Compound  Symmetry  Functional  Heat of formation [eV/atom]  experiment
15R-SiC  -  SevenNet-0+D3(BJ) (machine-learned potential)  -0.33  formation enthalpy = -65.6 kJ/mol (15R, 298 K)
ordered Hf0.25Zr0.75S2  #115  DFT (r2SCAN)  -1.57  -
NbSiC2  #156  PET-MAD-S 1.6 (machine-learned potential)  -0.09  -
ilmenite CdSnO3  #148  DFT (PBEsol)  -1.51  -